DFT results

Hf3Co4Si4 in Immm, neutral Co-on-Hf antisite (6-fold site), 33-atom cell | HISS | density of electronic states g(E) within roughly 0.4 eV on either side of the Fermi level: 0.254 states/eV per atom | spin polarization around the Fermi energy: -3.52 % | cell spin magnetic moment: 15.17 μ_B | highest spin magnetic moment among all atomic sites: 1.813 μ_B
TaAu5 in P4/mmm, tetragonal, neutral vacant Ta site, 24-atom cell | DFT (r2SCAN) | density of electronic states g(E) within roughly 0.4 eV on either side of the Fermi level: 0.417 states/eV per atom
Sr4YTe5 in I4/m, tetragonal | WC | density of electronic states g(E) within roughly 0.4 eV on either side of the Fermi level: 0.338 states/eV per atom
SrRu2IrGa4 in R-3m, rhombohedral | HSE12s | density of electronic states g(E) within roughly 0.4 eV on either side of the Fermi level: 0.421 states/eV per atom